{"formula": "spinel disodium tungstate", "xc": "DFT-HSE06", "theoretical bandgap energy [eV]": 6.76}
{"formula": "triclinic C14H16F3NO2", "sg": "P-1", "xc": "DFT-HSE06", "theoretical bandgap energy [eV]": 5.34}
{"formula": "trigonal Zr2Pd4In3", "sg": "P-3m1", "xc": "DFT-r2SCAN", "theoretical bandgap energy [eV]": 0.00}
{"formula": "cubic Rb2AgGdCl6", "sg": "Fm-3m", "xc": "DFT-HSE06", "theoretical bandgap energy [eV]": 4.99}
{"formula": "monoclinic FrCo5Se8", "sg": "C2/m", "xc": "DFT-HSE06", "theoretical bandgap energy [eV]": 0.41}
{"formula": "orthorhombic Sr3Ga4", "sg": "Immm", "xc": "DFT-r2SCAN", "theoretical bandgap energy [eV]": 0.00}
{"formula": "rhombohedral Pu2Ir3Si", "sg": "R-3m", "xc": "DFT-r2SCAN", "theoretical bandgap energy [eV]": 0.00}
{"formula": "YMnGeO5", "sg": "P-1", "xc": "DFT-HSE06", "theoretical bandgap energy [eV]": 3.12}